Formula & Symmetry & System & Method & Remark & Result \\
\hline
amorphous In-Ga oxide (In:Ga = 1:2) & - & O atom (bonded to 2 In and 1 Ga; 2.84 Å from the defect) at an O vacancy holding two H (charge +2; as one H on metal and a hydroxyl; the missing O was bonded to 2 In and 1 Ga; nearest metals Ga at 1.9 Å, In at 2.3 Å, In at 2.4 Å, In at 3.4 Å and Ga at 3.5 Å) & HSE06 on r2SCAN geometries & such values missed their lab check; a learned potential made the glass; includes a lasting rearrangement of the glass & oxygen-17 quadrupolar coupling C_Q 5.72 MHz \\
cubic IrAl & Pm$\bar{3}$m & Ta on the Ir site & optB86b-vdW on r2SCAN geometries & - & magnetic moment on the Ta atom 0 Bohr magnetons \\
amorphous In-Ga-Zn-O (In:Ga:Zn = 5:1:6) & - & Zn atom (bonded to 4 O; 3.71 Å from the defect) at an O vacancy (charge 0; the missing O was bonded to 2 In and 1 Ga; nearest metals In at 1.6 Å, Ga at 1.7 Å, In at 2.4 Å, Zn at 3.3 Å and In at 3.6 Å) & LAK on r2SCAN geometries & such values missed their lab check; a learned potential made the glass; it may ionize in a larger cell & ⁶⁷Zn quadrupole coupling constant (C_Q) 19.9 MHz \\
bare hexagonal La2O3(0001) & - & N atom (bonded to 2 C and Si, and to La of the surface; one of 2 alike) of intact adsorbed SiMe2(NMe2)2, coverage 0.83 per nm² & r2SCAN on r2SCAN+rVV10 geometries & - & Q$_{Bader}$ of N (ground state) -1.38 e \\